DFT results

formula & symmetry & theory & result \\
\hline
BaPb₂F₆ & P6̄2m & r²SCAN+rVV10 & density 7.63 g/cm³; energy above competing phases 21 meV/atom; cohesive energy 4.62 eV/atom \\
(112̄0)-oriented Mn₂Ni₈Ga₃Al₂Si surface & R3̄m & r²SCAN & work function 4.75 eV \\